Calculated properties

orthorhombic Pd3Cu [No. 65]; r2SCAN; calculated bandgap: 0.00 eV